SrPtSn3 (space group Fmm2)
functional: SevenNet-l3i5 (machine-learned potential)
shear modulus (Hill average): 4.51 GPa
Young's modulus (Hill average): 13.22 GPa
elastic constant C11: 76.69 GPa
elastic constant C12: 52.33 GPa
elastic constant C13: 62.92 GPa
elastic constant C33: 87.89 GPa

InAlGaAs2Sb (space group P1)
functional: PET-OMAD-S (machine-learned potential)
shear modulus (Hill average): 28.48 GPa
Young's modulus (Hill average): 72.90 GPa
highest zone-centre vibration of the computed cell: 336.0 cm⁻¹
energy of mixing from InAl2As2Sb and InGa2As2Sb in the Cm structure: 1.477 meV/atom
Poisson's ratio (Hill average): 0.280
Vickers hardness (empirical estimate): 4.301 GPa

chalcopyrite AgAlS2
functional: PBEsol
shear modulus (Hill average): 21.15 GPa
Young's modulus (Hill average): 57.98 GPa
elastic constant C11: 95.47 GPa
elastic constant C12: 66.18 GPa
elastic constant C13: 65.08 GPa
elastic constant C33: 88.60 GPa

Ru5NiIr5Co (space group Imm2)
functional: PET-OMat-S (machine-learned potential)
shear modulus (Hill average): 177.1 GPa
Young's modulus (Hill average): 438.3 GPa
highest zone-centre vibration of the computed cell: 234.3 cm⁻¹
energy of mixing from Ru5Ir6Co and Ru5Ni6Co in the Immm structure: 10.09 meV/atom
Poisson's ratio (Hill average): 0.238
longitudinal speed of sound in a polycrystal: 5.666 km/s

Mg2PdBi (space group P4/mmm)
functional: PET-OMat-S (machine-learned potential)
remark: doubtful: it relaxed to a cell whose proportions differ from the given one's by over 8%
shear modulus (Hill average): 12.36 GPa
Young's modulus (Hill average): 34.20 GPa
elastic constant C11: 101.9 GPa
elastic constant C12: 29.02 GPa
elastic constant C13: 31.92 GPa
elastic constant C33: 61.93 GPa

AgAlSTe (space group Cc)
functional: HSE06
shear modulus (Hill average): 19.71 GPa
Young's modulus (Hill average): 52.61 GPa
Poisson's ratio (Hill average): 0.335
longitudinal speed of sound in a polycrystal: 4.085 km/s
transverse speed of sound in a polycrystal: 2.035 km/s
elastic Debye temperature: 230.4 K

Pt3AuZn2 (space group P4/mmm)
functional: PET-MAD-S 1.6 (machine-learned potential)
shear modulus (Hill average): 53.42 GPa
Young's modulus (Hill average): 145.2 GPa
elastic constant C11: 259.7 GPa
elastic constant C12: 110.5 GPa
elastic constant C13: 154.8 GPa
elastic constant C33: 190.6 GPa

Rb2ThAg2Se4 (space group C2/m)
functional: PBEsol
shear modulus (Hill average): 17.04 GPa
Young's modulus (Hill average): 43.63 GPa
Poisson's ratio (Hill average): 0.280

Ag2Cd4InGaSe8 (space group Amm2)
functional: PET-OMat-S (machine-learned potential)
shear modulus (Hill average): 15.48 GPa
Young's modulus (Hill average): 41.65 GPa
highest zone-centre vibration of the computed cell: 214.9 cm⁻¹
energy of mixing from AgCd2GaSe4 and AgCd2InSe4 in the I-42m structure: 2.626 meV/atom
Poisson's ratio (Hill average): 0.345
longitudinal speed of sound in a polycrystal: 3.491 km/s

Mo2Ru3Ni (space group P3m1)
functional: PET-OMat-S (machine-learned potential)
shear modulus (Hill average): 99.74 GPa
Young's modulus (Hill average): 264.0 GPa
elastic constant C11: 369.9 GPa
elastic constant C12: 202.9 GPa
elastic constant C13: 166.1 GPa
elastic constant C33: 431.6 GPa

MnNiS4 (space group Imma)
functional: PET-OMat-S (machine-learned potential)
remark: not the ground state
shear modulus (Hill average): 20.02 GPa
Young's modulus (Hill average): 51.78 GPa
Poisson's ratio (Hill average): 0.293

ordered Zr1.5Ti0.5B (space group Cm)
functional: SevenNet-l3i5 (machine-learned potential)
shear modulus (Hill average): 52.45 GPa
Young's modulus (Hill average): 137.8 GPa
highest zone-centre vibration of the computed cell: 627.5 cm⁻¹
energy of mixing from Zr2B and Ti2B in the C2/m structure: 33.91 meV/atom
Poisson's ratio (Hill average): 0.314
longitudinal speed of sound in a polycrystal: 5.721 km/s

PdGaAl (space group I4mm)
functional: SevenNet-l3i5 (machine-learned potential)
shear modulus (Hill average): 12.80 GPa
Young's modulus (Hill average): 37.18 GPa
elastic constant C11: 130.0 GPa
elastic constant C12: 126.8 GPa
elastic constant C13: 123.9 GPa
elastic constant C33: 164.8 GPa

B4Si4Ge4AsP3 (space group P-4)
functional: PET-OMat-S (machine-learned potential)
shear modulus (Hill average): 79.20 GPa
Young's modulus (Hill average): 189.7 GPa
elastic constant C11: 187.2 GPa
elastic constant C12: 64.52 GPa
elastic constant C13: 64.02 GPa
elastic constant C33: 180.5 GPa

Y2NiF8 (space group C2/m)
functional: PET-OMat-S (machine-learned potential)
shear modulus (Hill average): 36.83 GPa
Young's modulus (Hill average): 95.92 GPa
Poisson's ratio (Hill average): 0.302
longitudinal speed of sound in a polycrystal: 5.457 km/s
transverse speed of sound in a polycrystal: 2.905 km/s
elastic Debye temperature: 406.4 K

GaAl3AsPSb2 (space group Cm)
functional: PET-OMat-S (machine-learned potential)
shear modulus (Hill average): 32.85 GPa
Young's modulus (Hill average): 82.58 GPa
highest zone-centre vibration of the computed cell: 401.5 cm⁻¹
energy of mixing from GaAl3As2Sb2 and GaAl3P2Sb2 in the Cm structure: -2.816 meV/atom
Poisson's ratio (Hill average): 0.257
Vickers hardness (empirical estimate): 4.961 GPa

Sc4Ag2CuAl (space group R-3m)
functional: PET-OMat-S (machine-learned potential)
shear modulus (Hill average): 33.11 GPa
Young's modulus (Hill average): 87.28 GPa
elastic constant C11: 133.9 GPa
elastic constant C12: 61.90 GPa
elastic constant C13: 44.24 GPa
elastic constant C33: 149.9 GPa

K2Na2Zn3CdBi2Sb2 (space group Cm)
functional: PET-OMat-S (machine-learned potential)
shear modulus (Hill average): 13.65 GPa
Young's modulus (Hill average): 34.00 GPa
highest zone-centre vibration of the computed cell: 183.6 cm⁻¹
energy of mixing from KNaCd2BiSb and KNaZn2BiSb in the P3m1 structure: 6.628 meV/atom
Poisson's ratio (Hill average): 0.245
longitudinal speed of sound in a polycrystal: 2.870 km/s

Zr4Rh4In3Ga (space group Imm2)
functional: PET-MAD-S 1.6 (machine-learned potential)
shear modulus (Hill average): 26.45 GPa
Young's modulus (Hill average): 73.99 GPa
highest zone-centre vibration of the computed cell: 227.4 cm⁻¹
energy of mixing from ZrRhGa and ZrRhIn in the P-6m2 structure: 3.783 meV/atom
Poisson's ratio (Hill average): 0.399
longitudinal speed of sound in a polycrystal: 4.188 km/s

Ac4Cu4O4Se3S (space group I4mm)
functional: MACE-MPA-0 (machine-learned potential)
shear modulus (Hill average): 31.83 GPa
Young's modulus (Hill average): 82.08 GPa
highest zone-centre vibration of the computed cell: 469.7 cm⁻¹
energy of mixing from AcCuOS and AcCuOSe in the P4/nmm structure: -1.655 meV/atom
Poisson's ratio (Hill average): 0.289
longitudinal speed of sound in a polycrystal: 3.686 km/s

Sr2SeI2 (space group C2/m)
functional: PET-OMAD-S+D3(BJ) (machine-learned potential)
shear modulus (Hill average): 12.41 GPa
Young's modulus (Hill average): 31.87 GPa
Poisson's ratio (Hill average): 0.284

Mn2PdNi9 (space group P4/mmm)
functional: SevenNet-l3i5 (machine-learned potential)
shear modulus (Hill average): 65.96 GPa
Young's modulus (Hill average): 175.4 GPa
elastic constant C11: 229.3 GPa
elastic constant C12: 151.9 GPa
elastic constant C13: 142.6 GPa
elastic constant C33: 214.2 GPa

Ru2SnPb3 (space group Fmm2)
functional: SevenNet-l3i5 (machine-learned potential)
shear modulus (Hill average): 18.71 GPa
Young's modulus (Hill average): 52.44 GPa
highest zone-centre vibration of the computed cell: 178.5 cm⁻¹
energy of mixing from RuSn2 and RuPb2 in the I4/mcm structure: -7.883 meV/atom
Poisson's ratio (Hill average): 0.401
longitudinal speed of sound in a polycrystal: 3.103 km/s

Y2ScGa6 (space group P6/mmm)
functional: MACE-MPA-0 (machine-learned potential)
remark: doubtful: the cell is unstable against strain in DFT
shear modulus (Hill average): 40.84 GPa
Young's modulus (Hill average): 101.9 GPa
elastic constant C11: 173.4 GPa
elastic constant C12: 39.17 GPa
elastic constant C13: 59.88 GPa
elastic constant C33: 55.03 GPa